Simulation summary

Formula; Space group; System; Theory; Shortest Al–Te bond length, q = +1 [Å]; Displacement of Al from the lattice site in charge state +1 [Å]
α-GeTe; R3m; Al on Ge's site; DD-RSH-CAM; 2.77; 0.15